Relaxed structures from a DFT study of Be on B's site next to C on B's site in BN (F-43m)

They can include metastable forms and reference structures, such as a clean host or a free molecule. Learned potentials proposed many of the starting structures, and made any amorphous part.

A periodic cell (B126BeCN128), relaxed in HSE06:
256
Lattice="-7.1926 7.1926 7.1926 7.1926 -7.1926 7.1926 7.1926 7.1926 -7.1926" pbc="T T T"
B 7.208 5.393 -5.393
B 5.397 7.19 -5.392
N 8.138 4.54 -4.54
N 6.293 6.296 -4.495
Be 7.177 3.605 -3.605
B 10.779 3.592 -3.592
B 5.392 5.399 -3.583
B 8.984 5.393 -3.614
B 7.19 7.189 -3.597
N 4.496 2.702 -2.702
N 11.686 2.694 -2.694
N 6.244 4.547 -2.65
N 9.876 4.481 -2.695
N 4.481 6.308 -2.696
N 8.088 6.294 -2.698
N 8.096 2.612 -2.612
B 3.597 1.804 -1.804
C 7.214 1.793 -1.794
B 10.796 1.794 -1.794
B 5.392 3.621 -1.823
B 8.987 3.582 -1.778
B 3.595 5.398 -1.799
B 7.172 5.4 -1.801
B 1.796 7.194 -1.797
B 5.389 7.197 -1.795
B 3.593 8.993 -1.795
B 1.798 10.791 -1.795
N 4.499 0.9 -0.9
N 8.061 0.916 -0.916
N 11.69 0.897 -0.897
N 2.699 2.698 -0.902
N 6.333 2.661 -0.931
N 9.9 2.695 -0.884
N 0.899 4.495 -0.899
N 4.493 4.488 -0.89
N 8.091 4.493 -0.895
N 2.695 6.294 -0.897
N 6.29 6.307 -0.886
N 4.491 8.096 -0.895
N 2.696 9.891 -0.898
N 0.9 11.689 -0.9
B 0.003 0.002 -0.002
B 3.594 -0.002 0.001
B 7.176 -0.009 0.009
B 10.792 -0.001 0.001
B 1.799 1.799 -0.003
B 5.396 1.782 -0.001
B 9 1.813 0.009
B 0.001 3.597 0.001
B 3.596 3.597 -0.002
B 7.213 3.6 0
B 1.798 5.394 0
B 5.394 5.397 -0.002
B 3.594 7.194 0.002
B 1.792 8.995 0.004
B 5.39 8.992 0.004
B -0.002 10.79 0.004
N 0.901 -0.887 0.887
N 4.497 -0.899 0.899
N 8.089 -0.894 0.894
N 11.686 -0.899 0.899
N -0.898 0.9 0.899
N 2.701 0.902 0.896
N 6.293 0.896 0.9
N 9.883 0.899 0.894
N 0.9 2.697 0.898
N 4.507 2.695 0.888
N 8.095 2.697 0.901
N -0.899 4.498 0.902
N 2.697 4.493 0.899
N 6.296 4.486 0.89
N 0.899 6.292 0.899
N 4.495 6.293 0.901
N 2.694 8.092 0.902
N 0.895 9.891 0.899
N 4.49 9.89 0.904
B 3.593 -1.798 1.798
B 7.188 -1.799 1.799
B 10.791 -1.8 1.799
B 1.799 0 1.796
B 5.391 -0.004 1.803
B 8.989 0 1.8
B 0.001 1.796 1.798
B 3.6 1.796 1.795
B 7.194 1.798 1.804
B 10.791 1.8 1.801
B -1.795 3.597 1.802
B 1.799 3.594 1.796
B 5.398 3.594 1.795
B 8.996 3.6 1.804
B 0.003 5.396 1.799
B 3.598 5.392 1.796
B 7.195 5.393 1.796
B 1.798 7.192 1.797
B 5.394 7.193 1.798
B -0.021 8.993 1.793
B 3.587 8.991 1.805
B 1.791 10.806 1.8
N -0.949 9.843 2.646
N 4.49 -2.7 2.7
N 8.09 -2.695 2.695
N 11.685 -2.696 2.696
N 2.707 -0.889 2.696
N 6.291 -0.901 2.698
N 9.886 -0.897 2.695
N 0.9 0.9 2.696
N 4.498 0.901 2.696
N 8.09 0.9 2.697
N 11.685 0.901 2.696
N -0.898 2.698 2.698
N 2.701 2.696 2.693
N 6.296 2.696 2.696
N 9.891 2.699 2.699
N -2.694 4.499 2.701
N 0.9 4.495 2.697
N 4.498 4.492 2.693
N 8.093 4.495 2.698
N -0.897 6.303 2.707
N 2.699 6.29 2.696
N 6.294 6.29 2.695
N -2.7 8.082 2.704
N 0.898 8.088 2.699
N 4.494 8.09 2.699
N 2.683 9.887 2.712
B 7.191 -3.596 3.596
B 10.789 -3.59 3.59
B 5.389 -1.802 3.598
B 8.989 -1.796 3.596
B 3.595 0 3.594
B 7.19 -0.001 3.599
B 10.784 0.005 3.599
B -1.799 1.798 3.597
B 1.798 1.795 3.594
B 5.395 1.797 3.597
B 8.99 1.801 3.6
B -3.594 3.599 3.599
B 0.001 3.594 3.596
B 3.599 3.593 3.594
B 7.194 3.597 3.598
B -1.794 5.397 3.599
B 1.803 5.388 3.592
B 5.398 5.391 3.595
B -3.597 7.194 3.596
B 0.02 7.192 3.592
B 3.603 7.185 3.595
B -1.8 9.015 3.571
B 1.795 8.971 3.611
B 5.393 8.989 3.598
N 8.091 -4.494 4.494
N 6.292 -2.699 4.495
N 9.888 -2.695 4.494
N 4.49 -0.904 4.495
N 8.09 -0.899 4.495
N -0.902 0.901 4.496
N 2.696 0.898 4.494
N 6.292 0.897 4.495
N 9.885 0.903 4.496
N -2.698 2.699 4.496
N 0.898 2.697 4.494
N 4.495 2.696 4.494
N 8.091 2.699 4.496
N -4.492 4.499 4.496
N -0.897 4.496 4.496
N 2.698 4.494 4.493
N 6.294 4.494 4.495
N -2.686 6.304 4.497
N 0.903 6.291 4.495
N 4.499 6.289 4.494
N -4.494 8.094 4.494
N -0.859 8.123 4.531
N 2.707 8.077 4.497
B 7.193 -5.393 5.393
B 5.393 -3.598 5.396
B 8.991 -3.595 5.392
B 3.587 -1.805 5.394
B 7.191 -1.8 5.393
B 1.792 -0.004 5.39
B 5.39 -0.004 5.393
B -0.002 1.796 5.394
B 3.593 1.795 5.392
B 7.19 1.798 5.396
B -1.798 3.595 5.395
B 1.797 3.593 5.392
B 5.394 3.595 5.395
B -3.593 5.398 5.397
B 0.001 5.389 5.395
B 3.598 5.392 5.392
B 7.194 5.394 5.396
B -5.394 7.195 5.393
B -1.797 7.193 5.411
B 1.807 7.183 5.379
B 5.398 7.189 5.395
N 8.093 -6.29 6.29
N 6.294 -4.495 6.294
N 4.494 -2.699 6.295
N 2.694 -0.902 6.293
N 6.292 -0.904 6.29
N 0.897 0.899 6.294
N 4.491 0.895 6.289
N 8.09 0.898 6.293
N -0.901 2.698 6.295
N 2.692 2.696 6.289
N 6.291 2.696 6.292
N -2.694 4.496 6.292
N 0.898 4.495 6.293
N 4.492 4.496 6.292
N -4.492 6.297 6.29
N -0.899 6.292 6.296
N 2.69 6.298 6.294
N 6.294 6.294 6.293
B 5.398 -5.395 7.196
B 3.603 -3.595 7.2
B 1.798 -1.797 7.193
B 5.394 -1.799 7.192
B -0.004 0.004 7.196
B 3.594 -0.002 7.191
B 7.189 -0.003 7.188
B 1.796 1.797 7.191
B 5.389 1.795 7.188
B -3.597 3.598 7.193
B -0.002 3.594 7.194
B 3.591 3.593 7.188
B -5.393 5.397 7.192
B -1.802 5.389 7.196
B 1.796 5.392 7.192
B 5.397 5.392 7.196
N 4.499 -4.495 8.096
N 2.699 -2.697 8.095
N 0.899 -0.899 8.093
N 4.495 -0.901 8.092
N -0.901 0.902 8.096
N 2.695 0.897 8.091
N 6.29 0.886 8.079
N 0.897 2.697 8.092
N 4.481 2.695 8.077
N -4.485 4.496 8.081
N -0.902 4.495 8.093
N 2.693 4.497 8.089
N 6.293 4.495 8.09
B 3.597 -1.797 8.993
B 1.798 0 8.991
B 5.394 0.001 8.988
B -0.002 1.799 8.992
B 3.595 1.799 8.987
B -1.804 3.595 8.995
B 1.797 3.597 8.989
B 5.392 3.583 8.986
N 2.697 -0.9 9.892
N 0.899 0.899 9.89
N -0.901 2.697 9.892
N 2.696 2.698 9.888
B 1.799 -1.797 10.791
B 0.001 -0.001 10.788
B 1.798 1.8 10.787
N 0.9 -0.898 11.688
N -0.899 0.898 11.688

A periodic cell (B126BeCN128, charge -2), relaxed in HSE06:
256
Lattice="-7.1926 7.1926 7.1926 7.1926 -7.1926 7.1926 7.1926 7.1926 -7.1926" pbc="T T T"
B 7.191 7.192 -7.19
N 8.083 6.3 -6.291
B 7.172 5.402 -5.387
N 8.084 4.498 -4.487
N 6.242 6.255 -4.539
B 7.191 3.606 -3.595
B 5.399 5.401 -3.614
B 5.347 8.973 -3.649
N 4.499 2.698 -2.699
N 8.092 2.697 -2.697
N 2.702 4.5 -2.7
N 6.295 4.496 -2.699
N 4.505 6.309 -2.702
N 4.458 9.872 -2.743
N 2.693 11.69 -2.692
B 7.193 1.799 -1.8
B 1.804 3.6 -1.803
B 5.402 3.604 -1.804
B 8.993 3.596 -1.794
B 3.61 5.407 -1.805
B 7.214 5.403 -1.795
B 1.801 7.196 -1.803
B 5.413 7.228 -1.785
B 3.597 9.004 -1.8
B 1.803 10.792 -1.795
N 4.498 0.901 -0.901
N 2.704 2.703 -0.906
N 6.295 2.697 -0.9
N 9.891 2.69 -0.899
N 4.503 4.502 -0.904
N 8.096 4.48 -0.882
N 2.702 6.3 -0.903
N 6.304 6.301 -0.897
N 4.491 8.101 -0.884
N 2.697 9.897 -0.899
N 0.897 11.689 -0.898
B 3.593 0.005 0.003
B 1.803 1.804 -0.005
B 5.394 1.799 -0.002
B 8.987 1.793 -0.003
B 12.59 1.791 -0.001
B 3.605 3.603 -0.008
B 7.197 3.595 0.002
B 10.792 3.59 0
B 1.805 5.401 -0.009
B 5.41 5.407 -0.007
B 3.601 7.202 0.002
B 1.803 9.002 -0.002
B 5.402 8.98 0.022
N 4.491 -0.882 0.916
N 2.705 0.909 0.89
N 6.291 0.899 0.899
N 9.881 0.893 0.889
N 13.485 0.894 0.889
N 0.906 2.713 0.876
N 4.497 2.702 0.897
N 8.09 2.69 0.901
N 11.685 2.692 0.89
N 2.707 4.503 0.887
N 6.296 4.494 0.901
N 9.898 4.482 0.908
N 0.903 6.304 0.888
N 4.5 6.297 0.899
N 8.102 6.263 0.93
N 2.698 8.097 0.9
N 6.301 8.082 0.914
N 0.897 9.892 0.899
N 2.679 11.695 0.919
B 3.584 -1.787 1.806
B 1.791 0.022 1.805
B 5.384 0.004 1.802
B 8.986 -0.005 1.794
B 12.585 -0.027 1.786
B 0.016 1.8 1.785
B 3.591 1.803 1.8
B 7.191 1.795 1.797
B 10.781 1.79 1.785
B 1.808 3.603 1.781
B 5.396 3.599 1.795
B 8.992 3.589 1.801
B 0.004 5.407 1.781
B 3.604 5.399 1.792
B 7.203 5.386 1.805
B -1.793 7.193 1.799
B 1.801 7.2 1.794
B 5.406 7.192 1.799
B 0 8.996 1.795
B 3.599 9 1.797
B 1.791 10.803 1.806
N 0.939 0.953 2.648
N 4.494 -2.695 2.701
N 2.691 -0.891 2.707
N 6.291 -0.898 2.698
N 9.886 -0.904 2.692
N 4.492 0.906 2.702
N 8.089 0.896 2.695
N 11.667 0.881 2.659
N -0.904 2.705 2.653
N 2.696 2.713 2.702
N 6.293 2.696 2.697
N 9.884 2.693 2.692
N -2.695 4.495 2.696
N 0.915 4.516 2.657
N 4.496 4.498 2.696
N 8.093 4.485 2.707
N -0.894 6.301 2.69
N 2.701 6.298 2.693
N 6.296 6.288 2.704
N -2.688 8.09 2.705
N 0.901 8.095 2.695
N 4.497 8.092 2.699
N -0.9 9.89 2.695
N 2.697 9.892 2.7
B 0.011 3.637 3.531
B 3.598 -3.596 3.6
B 1.792 -1.789 3.626
B 5.389 -1.797 3.597
B 8.991 -1.8 3.592
Be 0.011 0.014 3.62
B 3.581 0.004 3.605
B 7.189 -0.001 3.594
B 10.791 -0.002 3.588
B 1.776 1.78 3.595
B 5.388 1.799 3.596
B 8.991 1.796 3.595
B -3.603 3.602 3.602
B 3.592 3.596 3.594
B 7.194 3.592 3.598
B -1.8 5.402 3.598
B 1.799 5.397 3.587
B 5.396 5.392 3.596
B -3.591 7.187 3.605
B 0.001 7.195 3.593
B 3.598 7.194 3.593
B -1.794 8.991 3.597
B 1.799 8.996 3.595
N -0.867 4.531 4.445
N 8.094 -4.495 4.495
N 2.711 -2.712 4.501
N 6.295 -2.697 4.495
N 4.496 -0.9 4.498
N 8.092 -0.898 4.492
N 2.69 0.898 4.502
N 6.292 0.899 4.493
N 9.888 0.897 4.492
N -0.975 0.994 4.519
N 0.847 2.726 4.476
N 4.492 2.697 4.494
N 8.09 2.694 4.496
N 2.683 4.487 4.491
N 6.292 4.492 4.496
N -2.696 6.296 4.5
N 0.902 6.297 4.49
N 4.491 6.289 4.494
N 8.091 6.292 4.498
N -4.494 8.092 4.497
N -0.895 8.093 4.494
N 2.698 8.091 4.494
N 6.294 8.088 4.496
N 0.949 -0.948 4.557
C -0.419 2.206 5.07
B -1.531 3.337 5.131
B 7.194 -5.395 5.395
B 5.398 -3.6 5.395
B 3.603 -1.808 5.405
B 7.193 -1.795 5.39
B 1.785 -0.013 5.442
B 5.389 0 5.393
B 3.58 1.791 5.392
B 7.192 1.798 5.391
B 1.775 3.579 5.404
B 5.389 3.591 5.391
B -3.588 5.386 5.429
B -0.009 5.395 5.388
B 3.587 5.385 5.39
B 7.193 5.392 5.396
B -5.397 7.196 5.401
B -1.798 7.188 5.394
B 1.795 7.191 5.389
B 5.394 7.188 5.394
B -3.591 8.991 5.392
B 3.598 8.989 5.394
N 8.089 -6.288 6.291
N 6.297 -4.497 6.29
N 4.507 -2.708 6.295
N 8.096 -2.69 6.285
N 2.737 -0.931 6.316
N 6.295 -0.896 6.29
N 4.494 0.896 6.294
N 8.093 0.903 6.29
N 2.687 2.687 6.291
N 6.292 2.694 6.288
N 0.89 4.49 6.295
N 4.487 4.487 6.286
N -2.76 4.559 6.347
N -4.514 6.314 6.298
N -0.903 6.292 6.291
N 2.689 6.288 6.286
N 6.29 6.289 6.29
N 0.896 8.089 6.29
N 4.493 8.086 6.289
N 0.989 0.805 6.382
N -0.888 2.69 6.369
B 7.199 -3.591 7.184
B 1.81 -1.807 7.204
B 5.399 -1.799 7.191
B 0.047 0.007 7.183
B 3.602 -0.013 7.203
B 7.194 0.007 7.186
B 1.786 1.744 7.183
B 5.39 1.796 7.188
B -3.584 3.633 7.182
B 0.009 3.586 7.213
B 3.584 3.582 7.186
B 7.19 3.596 7.19
B -5.4 5.405 7.204
B -1.834 5.381 7.18
B 1.79 5.386 7.19
B 5.388 5.385 7.186
B -0.009 7.186 7.189
B 3.59 7.183 7.184
N 6.298 -2.691 8.08
N 4.509 -0.905 8.099
N 2.725 0.888 8.121
N 6.295 0.901 8.088
N -2.695 2.703 8.097
N 0.907 2.687 8.104
N 4.492 2.691 8.089
N -0.903 4.492 8.096
N 2.69 4.487 8.087
N 6.288 4.484 8.079
N 0.894 6.289 8.089
N 4.479 6.282 8.069
B 5.395 -3.597 8.977
B 3.603 -1.804 8.997
B 1.808 -0.012 8.996
B 0.004 1.791 8.991
B 3.601 1.787 8.997
B -1.8 3.598 8.991
B 1.797 3.582 8.99
B 5.39 3.594 8.985
B -0.009 5.389 8.988
B 3.592 5.385 8.983
N 2.705 -0.907 9.901
N 0.903 0.893 9.896
N -0.898 2.696 9.896
N 2.699 2.692 9.895
N 0.898 4.493 9.89
N 4.482 4.483 9.886
B 1.803 -1.803 10.799
B 0.004 -0.004 10.791
B -1.795 1.797 10.789
B 1.801 1.793 10.789
B 0 3.595 10.788
B 3.597 3.593 10.785
N -2.693 2.692 11.689

A periodic cell (B126BeCN128), relaxed in DD-r2SCAN (22.4% exact exchange):
256
Lattice="-7.1836 7.1836 7.1836 7.1836 -7.1836 7.1836 7.1836 7.1836 -7.1836" pbc="T T T"
B 7.199 5.386 -5.386
B 5.39 7.181 -5.384
N 8.127 4.534 -4.533
N 6.284 6.288 -4.489
Be 7.168 3.601 -3.6
B 10.765 3.587 -3.587
B 5.385 5.392 -3.578
B 8.971 5.385 -3.609
B 7.181 7.18 -3.592
B 5.386 8.979 -3.59
N 4.49 2.699 -2.698
N 11.671 2.691 -2.69
N 9.863 4.475 -2.691
N 4.474 6.3 -2.692
N 8.077 6.286 -2.694
N 6.282 8.083 -2.693
N 8.086 2.609 -2.609
N 6.235 4.541 -2.647
B 3.592 1.802 -1.801
C 7.205 1.791 -1.791
B 10.782 1.792 -1.791
B 5.385 3.618 -1.821
B 8.976 3.577 -1.775
B 3.589 5.392 -1.796
B 7.161 5.393 -1.798
B 1.793 7.186 -1.794
B 5.382 7.188 -1.792
B 3.588 8.982 -1.793
B 1.795 10.778 -1.792
N 4.493 0.899 -0.898
N 8.05 0.914 -0.914
N 11.675 0.896 -0.895
N 2.695 2.695 -0.9
N 6.325 2.658 -0.929
N 9.887 2.692 -0.883
N 0.897 4.49 -0.898
N 4.486 4.483 -0.888
N 8.08 4.488 -0.894
N 2.691 6.286 -0.895
N 6.282 6.299 -0.885
N 4.485 8.086 -0.894
N 2.692 9.879 -0.897
N 0.898 11.675 -0.898
B 0.003 0.002 -0.002
B 3.589 -0.001 0.002
B 7.167 -0.009 0.009
B 10.778 -0.001 0.001
B 1.796 1.797 -0.002
B 5.388 1.779 0
B 8.988 1.811 0.01
B 0 3.592 0.001
B 3.591 3.593 -0.002
B 7.204 3.596 0.001
B 1.795 5.387 0
B 5.386 5.391 -0.001
B 3.589 7.186 0.002
B 1.789 8.984 0.005
B 5.383 8.981 0.005
B -0.003 10.776 0.004
N 0.9 -0.886 0.886
N 4.491 -0.897 0.898
N 8.078 -0.892 0.893
N 11.671 -0.897 0.898
N -0.898 0.899 0.898
N 2.697 0.901 0.895
N 6.285 0.895 0.899
N 9.87 0.898 0.894
N 0.898 2.694 0.897
N 4.501 2.692 0.888
N 8.085 2.694 0.901
N -0.898 4.492 0.901
N 2.693 4.487 0.899
N 6.287 4.48 0.889
N 0.897 6.284 0.899
N 4.488 6.285 0.9
N 2.69 8.082 0.901
N 0.893 9.878 0.898
N 4.484 9.878 0.903
B 3.588 -1.796 1.796
B 7.179 -1.797 1.798
B 10.776 -1.797 1.798
B 1.797 0.001 1.794
B 5.383 -0.004 1.801
B 8.977 0 1.798
B 0 1.794 1.796
B 3.595 1.794 1.793
B 7.184 1.796 1.802
B 10.777 1.798 1.799
B -1.793 3.593 1.8
B 1.796 3.59 1.794
B 5.391 3.589 1.793
B 8.984 3.596 1.802
B 0.002 5.39 1.797
B 3.592 5.386 1.794
B 7.186 5.387 1.794
B 1.795 7.183 1.795
B 5.386 7.184 1.797
B -0.022 8.982 1.791
B 3.582 8.98 1.803
B 1.788 10.793 1.799
N -0.948 9.831 2.643
N 4.484 -2.697 2.697
N 8.079 -2.692 2.692
N 11.669 -2.693 2.693
N 2.703 -0.888 2.693
N 6.283 -0.899 2.695
N 9.873 -0.895 2.692
N 0.898 0.899 2.693
N 4.492 0.9 2.693
N 8.079 0.899 2.695
N 11.67 0.9 2.694
N -0.898 2.695 2.695
N 2.697 2.693 2.69
N 6.287 2.693 2.693
N 9.878 2.696 2.696
N -2.691 4.494 2.698
N 0.898 4.489 2.694
N 4.492 4.486 2.691
N 8.082 4.49 2.695
N -0.896 6.295 2.704
N 2.695 6.282 2.693
N 6.286 6.283 2.692
N -2.697 8.072 2.701
N 0.896 8.078 2.697
N 4.488 8.08 2.696
N 2.679 9.875 2.709
B 7.181 -3.591 3.592
B 10.774 -3.586 3.586
B 5.381 -1.8 3.594
B 8.977 -1.794 3.592
B 3.59 0 3.59
B 7.181 -0.001 3.595
B 10.77 0.005 3.595
B 1.795 1.793 3.59
B 5.387 1.795 3.593
B 8.978 1.798 3.596
B -3.59 3.594 3.596
B 0.001 3.59 3.592
B 3.594 3.589 3.59
B 7.184 3.592 3.594
B -1.792 5.391 3.595
B 1.801 5.382 3.588
B 5.39 5.384 3.591
B -3.593 7.186 3.591
B 0.02 7.183 3.588
B 3.598 7.176 3.591
B -1.799 9.005 3.566
B 1.792 8.959 3.607
B 5.386 8.978 3.594
N 8.081 -4.488 4.488
N 6.283 -2.696 4.49
N 9.875 -2.691 4.489
N 4.484 -0.903 4.49
N 8.079 -0.898 4.49
N 2.692 0.897 4.488
N 6.283 0.896 4.49
N 9.872 0.903 4.491
N -2.695 2.696 4.491
N 0.897 2.693 4.488
N 4.489 2.693 4.489
N 8.08 2.696 4.491
N -4.487 4.494 4.491
N -0.896 4.491 4.491
N 2.694 4.488 4.488
N 6.286 4.489 4.489
N -2.683 6.297 4.492
N 0.901 6.283 4.49
N 4.492 6.281 4.489
N -4.489 8.084 4.489
N -0.859 8.113 4.526
N 2.703 8.067 4.492
N 6.285 8.081 4.49
B 7.184 -5.386 5.387
B 5.386 -3.593 5.389
B 8.979 -3.59 5.386
B 3.582 -1.803 5.388
B 7.181 -1.797 5.387
B 1.789 -0.004 5.384
B 5.383 -0.004 5.387
B -0.003 1.794 5.388
B 3.588 1.793 5.385
B 7.181 1.796 5.39
B -1.796 3.591 5.389
B 1.794 3.588 5.386
B 5.386 3.591 5.388
B -3.589 5.391 5.391
B 0.001 5.382 5.388
B 3.593 5.385 5.386
B 7.184 5.388 5.39
B -5.388 7.187 5.387
B -1.795 7.184 5.405
B 1.805 7.174 5.373
B 5.391 7.181 5.389
N 8.082 -6.282 6.282
N 6.285 -4.489 6.287
N 4.488 -2.696 6.288
N 2.69 -0.901 6.286
N 6.283 -0.902 6.283
N 0.895 0.898 6.287
N 4.485 0.894 6.282
N 8.079 0.898 6.286
N -0.901 2.694 6.288
N 2.688 2.693 6.281
N 6.282 2.693 6.284
N -2.692 4.491 6.284
N 0.896 4.49 6.285
N 4.486 4.491 6.284
N -4.487 6.289 6.283
N -0.899 6.285 6.289
N 2.686 6.29 6.286
N 6.286 6.286 6.285
B 5.391 -5.389 7.187
B 3.598 -3.591 7.192
B 1.795 -1.794 7.185
B 5.386 -1.796 7.184
B -0.005 0.004 7.187
B 3.589 -0.002 7.182
B 7.179 -0.003 7.18
B 1.793 1.795 7.182
B 5.382 1.793 7.18
B -3.594 3.594 7.184
B -0.003 3.59 7.185
B 3.586 3.589 7.179
B -5.387 5.39 7.184
B -1.8 5.383 7.188
B 1.794 5.386 7.184
B 5.39 5.385 7.187
N 4.492 -4.489 8.087
N 2.695 -2.693 8.086
N 0.897 -0.898 8.083
N 4.488 -0.9 8.083
N -0.9 0.901 8.086
N 2.691 0.896 8.082
N 6.282 0.885 8.069
N 0.895 2.694 8.082
N 4.474 2.692 8.068
N -4.48 4.491 8.072
N -0.901 4.489 8.083
N 2.689 4.492 8.079
N 6.284 4.489 8.08
B 3.592 -1.794 8.982
B 1.795 0 8.98
B 5.386 0.002 8.977
B -0.003 1.797 8.982
B 3.589 1.797 8.976
B -1.802 3.59 8.984
B 1.794 3.593 8.978
B 5.385 3.578 8.976
N 2.693 -0.898 9.88
N 0.897 0.898 9.878
N -0.901 2.694 9.88
N 2.691 2.695 9.876
B 1.796 -1.794 10.778
B 0 -0.001 10.775
B 1.795 1.798 10.774
N 0.898 -0.897 11.674
